Computed values

Task: estimate the B3LYP-D4/C-PCM with 12 explicit outer waters result for [Au(H2O)2]+ in water (geometry: linear, multiplicity: 1).
Answer: mean gold–oxygen distance for inner-sphere water ligands 2.048 Å, average number of solute–outer water hydrogen bonds with the solute as donor 4 and average number of HBs accepted from the outer solvating waters 0.3